{"formula": "HfMn8Al3", "sg": "P3m1", "case": "neutral Hf-on-Al antisite (next to 3 Al, 1 Hf and 12 Mn), 36-atom cell, from the pure elements", "xc": "r2SCAN+rVV10", "remark": "doubtful: it includes the strain energy of another functional's geometry", "defect formation enthalpy ΔH_f [eV]": -0.60}
{"formula": "As3Cd2Ge2P", "sg": "C2, #5", "xc": "r2SCAN", "harmonic average of the effective mass of holes over crystal directions [m0]": 0.069, "arithmetic mean of the Voigt and Reuss shear moduli [GPa]": 32.90, "Young's modulus (Voigt–Reuss–Hill average) [GPa]": 84.40, "Voigt-Reuss-Hill Poisson ratio ν_VRH": 0.283, "longitudinal acoustic velocity (polycrystalline average) [km s⁻¹]": 4.530, "aggregate shear-wave velocity V_S [km s⁻¹]": 2.494}
{"formula": "Ni2As", "sg": "Fm-3m", "case": "Fe substituting for Ni, 1 in 16", "xc": "HSE06", "remark": "doubtful", "spin polarization P close to the Fermi level [%]": 7.80, "total magnetization of the cell [μB]": 13.15}
{"formula": "AuBa4Rh2Zn", "sg": "P-6m2, #187", "case": "neutral vacancy on the gold sublattice (V_Au), simulation box of 32 atoms", "xc": "r2SCAN+SOC", "electronic DOS in a window of about ±0.4 eV centered on the Fermi energy [states/eV per atom]": 0.707}
{"formula": "Cr2O6ScV", "sg": "R3, #146", "case": "zinc-for-chromium substitution (Zn_Cr) (site 1 of 2), site fraction 1/8", "xc": "LDA", "remark": "doubtful: it includes the strain energy of another functional's geometry", "substitution energy [eV]": 0.73}
{"formula": "Ge2H3In3SnSr3", "sg": "R3, #146", "xc": "AM05", "harmonic average of the effective mass of holes over crystal directions [m0]": 0.356, "mixing enthalpy with respect to P3m1 SrInGeH and P3m1 SrInSnH [meV per atom]": 2.255}
{"formula": "TiSiC2", "sg": "Pmc21", "case": "Sc substituting for Ti, 1 in 8", "xc": "TM", "substitution energy [eV]": 0.70}
{"formula": "CdFr2Se2", "sg": "Ibam, #72", "case": "gallium-for-cadmium substitution (Ga_Cd), site fraction 1/6", "xc": "HSE06", "remark": "doubtful", "total magnetization of the cell [μB]": 0.500, "highest spin magnetic moment among all atomic sites [μB]": 0.141}
{"formula": "L12 Rh3V", "case": "molybdenum-for-vanadium substitution (Mo_V), site fraction 1/8", "xc": "PBEsol", "substitution energy [eV]": 0.65}
{"formula": "BBaNaO3", "sg": "C2/m, #12", "xc": "HSE06", "calculated band gap [eV]": 5.49}
{"formula": "CuPt (001) surface", "sg": "I4_1/amd, #141", "case": "3.8 Å thick layer", "xc": "PBEsol", "calculated band gap [eV]": 0.00}
{"formula": "BiS6Sb3", "sg": "P2_1/m, #11", "xc": "PBEsol", "calculated largest eigenvalue gap in the neighborhood of the Fermi level [eV]": 0.576, "calculated occupied-unoccupied gap [eV]": 0.576}
{"formula": "Mn3N2 (0001) surface", "sg": "R-3c, #167", "case": "9.1 Å thick layer", "xc": "LDA", "electronic DOS in a window of about ±0.2 eV centered on the Fermi energy [states/eV per atom]": 0.785, "spin polarization P close to the Fermi level [%]": 8.72, "highest spin magnetic moment among all atomic sites [μB]": 2.394}
{"formula": "In3Ga5P8", "sg": "Pmm2", "case": "neutral P vacancy (site 4 of 6), 32-atom cell, from the pure elements", "xc": "HSE06", "remark": "doubtful: it includes the strain energy of another functional's geometry", "defect formation enthalpy ΔH_f [eV]": 3.59}
{"formula": "AsGa8P7", "sg": "P1, #1", "case": "neutral vacancy on the gallium sublattice (V_Ga) (site 2 of 8), simulation box of 32 atoms", "xc": "PBEsol", "remark": "doubtful", "total magnetization of the cell [μB]": 0.164, "highest spin magnetic moment among all atomic sites [μB]": 0.034}
{"formula": "A15 GeNb3", "xc": "TM", "electronic DOS in a window of about ±0.4 eV centered on the Fermi energy [states/eV per atom]": 1.095}
{"formula": "MoNbS6Ti", "case": "ultrathin sheet", "xc": "LDA (VWN)", "remark": "doubtful: it includes the strain energy of another functional's geometry", "mixing enthalpy ΔH_mix with respect to Ti2MoS6 and Nb2MoS6 in the same 2D structure [meV per atom]": 12.20}
{"formula": "MoTaW2 (010) surface", "sg": "Imm2, #44", "case": "4.5 Å thick layer", "xc": "vdW-DF3-opt1", "vacuum work function [eV]": 4.69}
{"formula": "SrLaCo", "sg": "Cmcm", "case": "(001) surface, 3.9 Å film", "xc": "r2SCAN+SOC", "electronic DOS in a window of about ±0.2 eV centered on the Fermi energy [states/eV per atom]": 0.935}
{"formula": "AgS2Y", "case": "film with its surfaces parallel to the (001) planes, thickness: approx. 12 Å, indexing: ordered cell, substitution: Se for outermost S", "xc": "r2SCAN", "ionization potential [eV]": 5.81}
{"formula": "F6Ni2Sr", "sg": "C2/m, #12", "xc": "HSE06", "magnetic moment per atom [μ_B/atom]": 0.44}
{"formula": "CoFe2Pt3 (001) surface", "sg": "P2/m, #10", "case": "13.0 Å thick layer", "xc": "r2SCAN+rVV10", "magnetic moment per atom [μ_B/atom]": 1.64}
{"formula": "B2Mn2Y", "sg": "I4/mmm, #139", "case": "carbon-for-boron substitution (C_B), site fraction 1/10", "xc": "r2SCAN", "unit cell dimension a [Å]": 3.573, "unit-cell edge length c [Å]": 9.962, "avg. dopant–NN distance (4 neighbors) [Å]": 1.980, "ΔV/V (per-atom volumes) [%]": -0.997}
{"formula": "MoPtRh (110) surface", "sg": "I4mm, #107", "case": "7.7 Å thick layer", "xc": "r2SCAN", "vacuum work function [eV]": 4.87}